Simulation summary

| formula | system | theory | remark | result |
|---|---|---|---|---|
| bare Mo(110) | P atom (bonded to 4 Mo of the surface) of reacted PCl3 (split into P (on Mo) and 3 × Cl (on Mo)), coverage 0.89 per nm² | r2SCAN ΔSCF on r2SCAN+rVV10 geometries | not checked against measurements; other products may be lower | P 2p3/2 chemical shift from phosphorus bonded to 3 Cl in the free PCl3 molecule, vacuum-referenced by adding the adsorbate-free surface's work function -7.29 eV; initial-state (IS) shift of the P 2p3/2 core-electron binding energy from that of P attached to 3 Cl in gaseous PCl3, corrected by adding the adsorbate-free surface's work function -3.51 eV; relaxation contribution to the P 2p3/2 chemical shift relative to P bonded to 3 Cl in the free PCl3 molecule, after addition of the adsorbate-free substrate's work function -3.78 eV |
| clean (100) surface of silicon with p(2×2) ordering of buckled dimers | P atom (bonded to 3 H, and to Si of the surface) of intact adsorbed PH3, adsorbed at a surface density of 0.85 × 10¹⁴ per cm² | HSE06 ΔSCF on r2SCAN+rVV10 geometries | not checked against measurements | P 2p3/2 binding energy shift relative to P bonded to 3 H in gas-phase PH3 -0.02 eV |
| a-HfO2 with OH coverage of 6.7 nm⁻² | P atom (bonded to 3 H, and to Hf of the surface) of intact adsorbed PH3, adsorbed at a surface density of 0.84 × 10¹⁴ per cm² | HSE06 ΔSCF on r2SCAN+rVV10 geometries | not checked against measurements; one small patch, and a learned potential made the glass | P 2p3/2 binding energy shift relative to P bonded to 3 H in gas-phase PH3 -0.97 eV |
| clean Co(0001) | P atom (in PH2; bonded to 2 H, and to 3 Co of the surface) of reacted PH3 (split into PH2 (on Co) and H (on Co)), adsorbed at a surface density of 1.19 × 10¹⁴ per cm² | RPBE ΔSCF on r2SCAN+rVV10 geometries | not checked against measurements; other products may be lower | P 2p3/2 chemical shift from phosphorus bonded to 3 H in the free PH3 molecule, vacuum-referenced by adding the adsorbate-free surface's work function -2.75 eV |
| H_fcc/Ru(0001) at θ_H = 1 | P atom (bonded to 3 H, and to Ru of the surface) of intact adsorbed PH3, adsorbed at a surface density of 0.99 × 10¹⁴ per cm² | PBEsol ΔSCF on r2SCAN+rVV10 geometries | not checked against measurements | P 2p3/2 chemical shift from phosphorus bonded to 3 H in the free PH3 molecule, vacuum-referenced by adding the adsorbate-free surface's work function -1.01 eV |
| bare (001) surface of C54-TiSi2 | P atom (bonded to 3 H, and to Ti of the surface) of intact adsorbed PH3, adsorbed at a surface density of 0.64 × 10¹⁴ per cm² | PBEsol ΔSCF on r2SCAN+rVV10 geometries | not checked against measurements; the thin slab distorts; the surface is metastable, as it has a lower form; at best metastable, as a reacted form is lower | P 2p3/2 chemical shift from phosphorus bonded to 3 H in the free PH3 molecule, vacuum-referenced by adding the adsorbate-free surface's work function -2.17 eV |